crystal; space group; case; theory; remark; result; measured
VHf2S3Te3; #156; -; r2SCAN+rVV10; -; total magnetic moment per atom 0.14 Bohr magnetons per atom; -
Al2LaSi2; #164; -; r2SCAN-L; -; heat of formation -0.46 eV atom⁻¹; -
Ti6Hf3CN2; #12; -; HSE06; -; V/N 15.0 Å³/atom; -
MgCd3Te4; P-43m; -; HSE06; -; computed bandgap 1.92 eV; -
Mo2W5; R-3m; -; PBEsol; without LO-TO splitting; highest optical phonon frequency at Γ 231 cm⁻¹; -
GaAcBaO4; #107; -; TASK; -; computed minimum direct band gap 4.774 eV; -
CsLiH2; R3m; -; r2SCAN; -; V/N 19.1 Å³/atom; -
Zn2Be3S5; #160; -; PBEsol; without LO-TO splitting; highest optical phonon frequency at Γ 631 cm⁻¹; -
VTe2; P-6m2; +2% biaxial strain in the (0001) plane; rev-vdW-DF2+U+SOC; -; computed bandgap 0.00 eV; -
Sc2O3; #148; -; PET-OMAD-S (machine-learned potential); -; "orientation-averaged phonon thermal conductivity at 300 K 10.08 W m⁻¹ K⁻¹; lattice contribution to the thermal conductivity normal to the c axis at 300 K 11.69 W m⁻¹ K⁻¹; κL,c(300 K) 6.878 W m⁻¹ K⁻¹; lattice thermal conductivity (κxx + κyy + κzz)/3 at 300 K with one isotope per element 10.09 W m⁻¹ K⁻¹"; "Sc2O3 (Ia-3): thermal conductivity 16.5 W/(m K) (undoped); Sc2O3 (bixbyite, Ia-3): thermal conductivity 17 W/(m K) (298 K); Sc2O3 (cubic, Ia-3): thermal conductivity 18 W/(m K)"
SrLaPSe; R3m; +0.8% biaxial strain in the (0001) plane; HSE06; -; computed minimum direct band gap 1.942 eV; -
V3NbTa; #8; 6 GPa; HSE12s; -; computed bandgap 0.00 eV; -
Au3RhV4; #139; in the Ta4RhAu3 lattice; SevenNet-0 (machine-learned potential); "doubtful: it relaxed to a cell whose proportions differ from the given one's by over 8%; without LO-TO splitting"; highest optical phonon frequency at Γ 121 cm⁻¹; -
Nb2BAs; #194; -; HSE06; -; lowest zone-center optical phonon frequency (negative if imaginary) 130.8 cm⁻¹; -
ordered In0.2Ga0.8P0.4As0.6; #160; 4 GPa; HSE06; -; lowest zone-center optical phonon frequency (negative if imaginary) 42.86 cm⁻¹; -
Al2InP3; #156; (0001) in-plane biaxial strain of +0.5%; revM06; -; computed minimum direct band gap 4.098 eV; -